Simulation summary

tetragonal AuIr5 (P4/mmm)
functional: DFT-PBEsol
lowest optical-branch frequency at the BZ center (negative for an imaginary mode): 67.85 cm^-1